First-principles data

crystal & space group & theory & remark & E$_{mix}$ (ref. Sr$_2$Ir and Sr$_2$Ru, both Fm$\bar{3}$m) [meV/atom] \\
\hline
IrRu$_3$Sr$_8$ & Pm$\bar{3}$m, No. 221 & OFR2 & doubtful: the cell and its end members may not have kept one structure & -9.605 \\